Crystal & Symmetry & Case & measured & Method & Remark & Result \\
\hline
Mn3Pd3Ge2 & #189 & - & - & r²SCAN & - & density 8.61 g/cm³; energy above competing phases 95 meV/atom; cohesive energy 4.06 eV/atom; states at Fermi level 0.33 per eV per atom \\
Tm2Au & #62 & - & - & r²SCAN & 4f moments left out & net magnetic moment 0.00 μB per atom \\
elpasolite Cs2NaScF6 & Fm-3m & - & - & r²SCAN & - & density 4.33 g/cm³; energy above competing phases -49 meV/atom; cohesive energy 4.76 eV/atom \\
CsCl-type germanium telluride & - & - & GeTe (R3m): formation enthalpy = -7.8 kcal/mol (298 K) & r2SCAN+D4 & - & formation energy 0.39 eV per atom \\
EuTa2W2C5 & #166 & - & - & r²SCAN & - & formation energy -0.21 eV per atom \\
KAgS & #194 & compare: structure & - & LDA against the same structure & - & energy in LDA above the lower structure in its try's report -24 meV per atom \\
Mn3Co6Sn2As & Cmmm & - & - & r²SCAN & - & largest atomic moment 3.60 μB; magnetisation 1.23 T; size of the spin polarisation at Fermi level 72 %; lead of parallel spins over the best other order 53 meV per magnetic atom \\
LiRh & #221 & - & - & PBE & - & volume 12.4 Å³ per atom \\
TlLuTa2O8 & P2 & - & - & DD-r2SCANH with spin-orbit coupling & - & excess of the least direct gap over the band gap by DD-r2SCANH 0.13 eV \\
MgCd2PI3 & Pm & - & - & HSE06 & - & theoretical least direct gap 2.44 eV \\
RbTl2SbF6 & #8 & - & - & HSE06 & - & theoretical band gap 4.51 eV \\
AuGaO2 & #88 & - & - & HSE06 & - & theoretical band gap 0.85 eV \\
FeBO3 & Pnma & - & - & r2SCAN+U & - & formation energy -2.16 eV per atom \\
BiAsO4 & I41/a & - & - & HSE06 & - & theoretical least direct gap 4.55 eV \\
CuSbF6 & R-3 & - & - & r²SCAN & - & density 4.17 g/cm³; energy above competing phases 58 meV/atom; cohesive energy 3.64 eV/atom; states at Fermi level 0.17 per eV per atom \\
BaHAt & #129 & - & - & r2SCAN+rVV10 & - & formation energy -1.33 eV per atom \\